Calculated properties

- SnGe in P63/mmc, (10-11) surface, 10.9 Å film, hydrogen-capped: MACE-MPA-0 (machine-learned potential) surface formation energy with respect to the bulk and H2 molecules 0.343 J m-2
- SnGe2 in C2/m, (001) surface, 8.2 Å film, hydrogen-capped: r²SCAN+rVV10 (remark: doubtful: it includes the strain energy of another functional's geometry) surface formation energy with respect to the bulk and H2 molecules 0.449 J m-2
- SiSn in P-3m1, (10-10) surface, 7.3 Å film, hydrogen-capped: SevenNet-l3i5 (machine-learned potential) surface formation energy with respect to the bulk and H2 molecules 0.459 J m-2
- Ge5Si(010) in P21/m, d_slab = 6.0 Å, hydrogen termination: GGA-PBEsol surface formation energy with respect to the bulk and H2 molecules 0.293 J m-2
- Ge2Si(100) in P2/m, d_slab = 10.3 Å, hydrogen termination: vdW-DF3-opt2 (remark: doubtful: it includes the strain energy of another functional's geometry) surface formation energy with respect to the bulk and H2 molecules 0.529 J m-2
- Sn3Ge2Si(100) in I-4m2, d_slab = 8.6 Å, hydrogen termination: LDA (remark: doubtful: it includes the strain energy of another functional's geometry) surface formation energy with respect to the bulk and H2 molecules 0.227 J m-2
- SnGe5(100) in Cmc21, d_slab = 12.3 Å, hydrogen termination: LDA (remark: doubtful: it includes the strain energy of another functional's geometry) surface formation energy with respect to the bulk and H2 molecules 0.332 J m-2
- ordered Sn0.25Ge0.75(110) in Imm2, d_slab = 11.9 Å, hydrogen termination: HSE (remark: doubtful: it includes the strain energy of another functional's geometry) surface formation energy with respect to the bulk and H2 molecules 0.393 J m-2
- SnSi2Ge3 in Cmc21, (110) surface, 7.9 Å film, hydrogen-capped: GGA-PBEsol surface formation energy with respect to the bulk and H2 molecules 0.239 J m-2
- Si(010) in P21/m, d_slab = 5.8 Å, hydrogen termination: PET-MAD-S 1.6 (machine-learned potential) surface formation energy with respect to the bulk and H2 molecules 0.184 J m-2
- ordered Ge0.4Si0.6(100) in C2/c, d_slab = 8.7 Å, hydrogen termination: PET-MAD-S 1.6 (machine-learned potential) surface formation energy with respect to the bulk and H2 molecules 0.471 J m-2
- ordered Sn0.5Ge0.25Si0.25(10-10) in P-3m1, d_slab = 7.3 Å, hydrogen termination: MACE-MPA-0 (machine-learned potential) surface formation energy with respect to the bulk and H2 molecules 0.125 J m-2
- Si3Ge2Sn(010) in Cm, d_slab = 6.0 Å, hydrogen termination: GGA-PBEsol surface formation energy with respect to the bulk and H2 molecules 0.243 J m-2
- SnGe4 in I41/a, (110) surface, 9.8 Å film, hydrogen-capped: SevenNet-l3i5 (machine-learned potential) surface formation energy with respect to the bulk and H2 molecules 0.675 J m-2
- Sn2SiGe3(100) in I-4m2, d_slab = 8.4 Å, hydrogen termination: PET-OMat-S (machine-learned potential) surface formation energy with respect to the bulk and H2 molecules 0.247 J m-2
- ordered Sn0.25Si0.25Ge0.5(110) in Imm2, d_slab = 11.8 Å, hydrogen termination: SevenNet-0 (machine-learned potential) surface formation energy with respect to the bulk and H2 molecules 0.147 J m-2
- GeSi5(10-11) in R32, d_slab = 11.1 Å, hydrogen termination: SCAN (remark: doubtful: it includes the strain energy of another functional's geometry) surface formation energy with respect to the bulk and H2 molecules 0.281 J m-2
- Ge3Si2C(100) in I-4m2, d_slab = 3.7 Å, hydrogen termination: vdW-DF3-opt2 (remark: doubtful: it includes the strain energy of another functional's geometry) surface formation energy with respect to the bulk and H2 molecules 0.022 J m-2
- Ge3Si in I-42d, (110) surface, 15.9 Å film, hydrogen-capped: r²SCAN surface formation energy with respect to the bulk and H2 molecules 0.308 J m-2
- SnGeSi4(100) in I-4m2, d_slab = 4.0 Å, hydrogen termination: GGA-PBEsol surface formation energy with respect to the bulk and H2 molecules 0.216 J m-2
- SnGe4Si in Cm, (010) surface, 6.1 Å film, hydrogen-capped: r²SCAN surface formation energy with respect to the bulk and H2 molecules 0.298 J m-2
- ordered Sn0.2Ge0.4Si0.4(100) in C2/m, d_slab = 10.1 Å, hydrogen termination: r²SCAN surface formation energy with respect to the bulk and H2 molecules 0.329 J m-2
- GeSi3 in Pmmn, (001) surface, 21.9 Å film, hydrogen-capped: PET-OMAD-S (machine-learned potential) (remark: doubtful: the cell's symmetry or starting geometry may have kept it from a lower structure) surface formation energy with respect to the bulk and H2 molecules 0.497 J m-2
- GeSi2(100) in P21/m, d_slab = 11.0 Å, hydrogen termination: GGA-PBEsol surface formation energy with respect to the bulk and H2 molecules 0.579 J m-2